Computed values

InGa2P2As (Cm, #8)
functional: r²SCAN
volume per atom: 22.8 Å³ per atom

PbZnTe2 (R-3m, #166), at 2 GPa
functional: GGA-PBEsol
volume per atom: 26.5 Å³ per atom

AuCdGe8 (Cmmm, #65)
functional: r²SCAN
theoretical bandgap energy: 0.00 eV

Cu2MnGaSe4 (I-4, #82), (001)-plane biaxial strain: +0.8%
functional: GGA-PBEsol
theoretical bandgap energy: 0.00 eV

AlSn (P-6m2, #187), uniaxial [0001] strain of -3%
functional: LDA
remark: doubtful
elastic strain energy: 8.308 meV/atom

InGa2AlO6 (R3, #146), uniaxially strained by +2% along [0001], zero transverse strain
functional: HSE06@PBE
theoretical minimum direct band gap: 3.903 eV

AlB2 (P6/mmm)
functional: revPBE
E_form: -0.04 eV per atom
lab value: formation enthalpy -67 kJ/mol (hexagonal)

CoRhPdSn (F-43m, #216), at 15 GPa
functional: LAK
total magnetic moment per atom: 0.54 μ_B/atom